Computed values

Task: estimate the r2SCAN ΔSCF result for Zn on Sn's site in rutile SnO2 (space group P42/mnm) (charge -2, atom: Sn with 6 O at 2.01 to 2.10 Å, 3.1 Å from the defect) (remark: such values missed their lab check, which had only other elements).
Answer: core-level Sn 3d binding-energy shift (relative to the perfect crystal) -0.98 eV, initial-state part of the Sn 3d shift (relative to the perfect crystal) -0.98 eV and final-state (screening) part of the Sn 3d shift (relative to the perfect crystal) 0.00 eV